Calculated properties

* threefold-coordinated Si atom with one dangling bond and three Si neighbours, near the interface between HfSiO$_{4}$ and Si(001), 0.6 Å into the Si from interface 1, the upper (001) face of Si against HfSiO4, total charge +1, reaction: Si-H + H in a bond of the channel → bare Si + H2: HSE06 (remark: one path at one site in one model; the H2 is bound to the site; this method missed its lab check) relative energy of the transition state (zero: isolated neutral dangling bond + gaseous H$_{2}$ + hole at the top of the Si valence band) 0.34 eV, final-state energy E$_{FS}$ measured from the separated neutral dangling bond, gas-phase H$_{2}$ and hole at the top of the Si valence band -0.16 eV